Simulation summary

Crystal & Method & min. NN distance for Ti [Å] \\
\hline
baddeleyite-type TiO$_2$ & DFT-PBEsol & 1.871 \\